{"compound": "Al3Sc9N2", "space_group": "P-3m1", "method": "DFT-HSE06", "density of states N(E) averaged over approximately E_F ± 0.4 eV [states/eV per atom]": 0.642}
{"compound": "SnMo4STe9", "space_group": "Cm", "method": "r2SCAN+rVV10", "density of states N(E) averaged over approximately E_F ± 0.4 eV [states/eV per atom]": 0.313}
{"compound": "InZr3N2", "space_group": "P63/mmc", "system": "at 16 GPa", "method": "DFT-PBEsol", "density of states N(E) averaged over approximately E_F ± 0.4 eV [states/eV per atom]": 0.463}
{"compound": "Sn6Ag4AuCo", "space_group": "P-3m1", "system": "on the lattice of CoAuCu4Sn6", "method": "DFT-r2SCAN", "density of states N(E) averaged over approximately E_F ± 0.4 eV [states/eV per atom]": 0.375}